First-principles data

Ga₂NiCo (P4mm) | HSE (remark: doubtful: it includes the strain energy of another functional's geometry) | energy per atom referenced to the P4/mmm-ordered phase with 11% unlike pairs 58.82 meV per atom